First-principles data

We ran hybrid DFT (HSE06) on PNbO4 (Cmcm, #63) and found that its density ρ is 3.157 g/cc, its ⟨dNN⟩ is 1.718 Å, its a is 3.819 Å, its unit-cell parameter b is 16.55 Å, its unit cell dimension c is 6.256 Å and its avg. NN distance at the P site (7 neighbors) is 2.610 Å. When Ti2NbC2Si (P-6m2, #187) is calculated with DFT-PBEsol, the ΔHf is -0.8 eV per atom. We ran optB88-vdW on ε-TaN (P-62m, #189) and found that its near-Fermi-level density of states (DOS, window half-width ≈ 0.2 eV) is 0.096 states/eV per atom. We ran DFT (r2SCAN) on BaMgCd (P-6m2, #187) and found that its near-Fermi-level density of states (DOS, window half-width ≈ 0.2 eV) is 0.972 states/eV per atom, its mean Fermi velocity ⟨vF⟩ is 3.897 10⁵ m/s, its directionally averaged bare plasma frequency is 3.919 eV, its ab-plane unscreened plasma frequency is 4.244 eV, its bare c-axis plasma frequency ωp,c is 3.171 eV and its directionally averaged resistivity–mean free path product is 16.25 10⁻¹⁶ Ω m². When HfS (F-43m, #216) is calculated with hybrid DFT (HSE06) (remark: doubtful: it includes the strain energy of another functional's geometry), the ΔHf is -0.8 eV per atom. We ran hybrid DFT (HSE06) on Zr6N (P-31m) and found that its calculated energy gap is 0.0 eV. When TiAg3 (P6_3/mmc, #194) is calculated with SevenNet-l3i5 (machine-learned potential), the C44 is 25.20 GPa, the highest Gamma-point phonon wavenumber of the calculated cell is 180.7 cm^-1, the mixing energy relative to Ti and Ag in the P63/mmc structure is 92.56 meV per atom, the polycrystalline Poisson's ratio ν (Hill average) is 0.387, the longitudinal sound speed in the polycrystalline material is 3.980 km s⁻¹ and the polycrystalline shear wave velocity is 1.708 km s⁻¹. When Sr2InTaO6 (Fm-3m, #225) is calculated with hybrid DFT (HSE06), the ΔHf is -2.7 eV per atom. When TaTi2SiC4 (P3m1, #156) is calculated with DFT-PBEsol, the ΔHf is -0.1 eV per atom. When W2V4C5Si (P3m1, #156) is calculated with DFT-PBEsol, the ΔHf is -0.2 eV per atom. When TaW2Mo2C5 (P3m1, #156) is calculated with hybrid DFT (HSE06) (remark: doubtful: it includes the strain energy of another functional's geometry), the ΔHf is -0.2 eV per atom. When YVCu2Te4 (P2/m, #10) is calculated with DFT (r2SCAN) (remark: without LO-TO splitting), the top zone-centre optical mode is 196 cm^-1.